1. TiMo2Mn (F-43m): MACE-MPA-0 (machine-learned potential) bulk elastic modulus 211 GPa